Calculated properties

With r2SCAN, we obtain for Nd-substituted wurtzite GaN (33.3% cation-site substitution) (cell and ions relaxed to zero stress, single Ga32Nd16N48 SQS cell) (remark: not checked against measurements) a static permittivity perpendicular to c (at fixed strain) of 13.69 and a static permittivity along c (at fixed strain) of 16.76.